1. amorphous Si3N4 with 4.3×10¹⁴ cm⁻² NH2 and 4.3×10¹⁴ cm⁻² NH, reaction [C5H7O2]* + WCl5 → Cl* + [C5H7O2]WCl4 at a full inhibitor layer of acetylacetone (enol) (bound by Hacac + NH2* → C5H7O2* + NH3; 3.4 per nm²), in-plane cell area 1.16 nm²: optB88-vdW//r²SCAN+rVV10 (remark: not checked against measurements; a higher saddle may lie on the way; from a constrained structure, not a true saddle; its edge-sharing tetrahedra may be unusually reactive; one patch of a glass that a learned potential made; the slab has a lower form) transition-state energy referenced to the reactants at infinite separation 2.34 eV, barrier height measured from the adsorbed state 4.09 eV
2. amorphous SiO2 with 4.1 OH per nm², reaction O-H* + HfCl4 → O-HfCl3* + HCl at a full inhibitor layer of (dimethylamino)trimethylsilane (bound by SiMe3(NMe2) + H* → SiC3H9* + C2H7N; 2.8 per nm²), 1.45 nm² cell: rev-vdW-DF2//r²SCAN+rVV10 (remark: not checked against measurements; one patch of a glass that a learned potential made; the slab has a lower form) transition-state energy referenced to the reactants at infinite separation 0.97 eV, barrier height measured from the adsorbed state 1.36 eV, TS energy on the inhibited surface relative to that on the uninhibited surface, each at its best site 1.44 eV, reaction energy before product desorption, relative to the separated reactants 0.29 eV, E(separated products) − E(separated reactants) 0.55 eV